DFT results

tetragonal Zr$_{5}$ZnSb$_{9}$ (P4/n, no. 85)
functional: DFT-r2SCAN
states at the Fermi level per eV per atom of its element (Zr 4d): 0.47
states at the Fermi level per eV per atom of its element (Zn 3d): 0.010
states at the Fermi level per eV per atom of its element (Sb 5s): 0.022
states at the Fermi level per eV per atom of its element (Sb 5p): 0.18

monoclinic RbCuMoCl$_{6}$ (C2, no. 5)
functional: r²SCAN+U+rVV10
energy above hull: 40 meV/atom
density: 3.01 g/cm³